Calculated properties

Te2SeO7 in No. 31; a fit to the RPA's screening (on r2SCAN's bands); screening parameter μ 1.30 Å⁻¹